## amorphous Hf0.5Al0.24La0.17Sr0.09O1.24N0.31
r2SCAN with HSE06's shift results
remark: a learned potential made the glass
calculated E_g (Tauc): 3.913 eV
index of refraction at 633 nm: 2.091

## amorphous B0.37Si0.34Ba0.29O1.226N0.2
r2SCAN with HSE06's shift results
remark: a learned potential made the glass
calculated E_g (Tauc): 5.600 eV
index of refraction at 633 nm: 1.656

## amorphous Ge37Te56Se7 (at.%)
r2SCAN with HSE06's shift results
remark: a learned potential made the glass; this method failed a lab check: Tauc gap, between like materials
calculated E_g (Tauc): 0.530 eV

## amorphous Al0.76Si0.24O0.861N0.506
r2SCAN with HSE06's shift results
remark: a learned potential made the glass
calculated E_g (Tauc): 4.848 eV
index of refraction at 633 nm: 1.815

## amorphous Ge48Te20Se32 (at.%)
r2SCAN with HSE06's shift results
remark: a learned potential made the glass; this method failed a lab check: Tauc gap, between like materials
calculated E_g (Tauc): 0.627 eV

## amorphous Si91B9 oxynitride with 36% N
r2SCAN with HSE06's shift results
remark: a learned potential made the glass
calculated E_g (Tauc): 5.305 eV
index of refraction at 633 nm: 1.640

## amorphous Ge29Sb20Te51 (at.%)
r2SCAN with HSE06's shift results
remark: a learned potential made the glass; this method failed a lab check: Tauc gap, between like materials
calculated E_g (Tauc): 0.551 eV

## amorphous Ge40Sb17Te31Se12 (at.%)
r2SCAN with HSE06's shift results
remark: a learned potential made the glass; this method failed a lab check: Tauc gap, between like materials
calculated E_g (Tauc): 0.426 eV

## amorphous Si0.74B0.26O0.447N0.949
r2SCAN with HSE06's shift results
remark: a learned potential made the glass
calculated E_g (Tauc): 4.908 eV
index of refraction at 633 nm: 1.862

## amorphous (Ta2O5)0.79(La2O3)0.21
r2SCAN with HSE06's shift results
remark: a learned potential made the glass
calculated E_g (Tauc): 4.868 eV
index of refraction at 633 nm: 2.082

## amorphous Sn11Ge28Te61 (at.%)
r2SCAN with HSE06's shift results
remark: a learned potential made the glass; this method failed a lab check: Tauc gap, between like materials
calculated E_g (Tauc): 0.372 eV

## amorphous (HfO2)0.758(Al2O3)0.242
r2SCAN with HSE06's shift results
remark: a learned potential made the glass
calculated E_g (Tauc): 5.651 eV
index of refraction at 633 nm: 1.964